According to r2SCAN, tetragonal Ni₃SrSb₂As (P4₂/mmc) has a frequency of the highest optical mode at q = 0 neglecting LO–TO splitting of 363 1/cm and a lowest optical phonon frequency of -20 1/cm.
According to r2SCAN, orthorhombic W₂Si₃O₁₂ (Pbcn) has a frequency of the highest optical mode at q = 0 neglecting LO–TO splitting of 1203 1/cm, a fraction of the full-spectrum IR intensity in the strongest line between 770 and 1250 cm⁻¹ of 22 %, an integrated intensity of the strongest infrared band in the 770–1250 cm⁻¹ region of 6329 km/mol per formula unit, a summed intensity of all IR-active modes within 770–1250 cm⁻¹ per unit volume of 90.98 km/mol per Å³ and a wavenumber of the most intense infrared band in the 770–1250 cm⁻¹ region of 893 1/cm.